First-principles data

TeS2 (P-3m1, no. 164) / DFT-LDA (remark: doubtful: it includes the strain energy of another functional's geometry) / E − E(C2): -62.49 meV atom⁻¹
Mn8SeTe7 (P3m1, no. 156) / PET-OMat-S (machine-learned potential) (remark: not the ground state) / average volume per atom: 31.5 Å^3/atom
Mg2Sc2Ag3 (R-3m) / GGA-PBEsol / wavenumber of the lowest-lying optical phonon at the Brillouin zone centre (negative if imaginary): 65.49 cm^-1 / phonon-limited basal-plane resistivity at room temperature: 33.98 μΩ cm / ρ_ph(300 K) along c: 20.76 μΩ cm / electron-phonon coupling parameter: 0.267 / mean free path of electrons at room temperature: 6.990 nm
AuNO2F6 (P2/m, no. 10), at 2 GPa / rVV10 / calculated minimum direct energy gap: 1.762 eV